Simulation summary

PtAgBi2 (P-3m1) | DFT-r2SCAN | average DOS within approximately ±0.4 eV of the Fermi level 0.350 states/eV per atom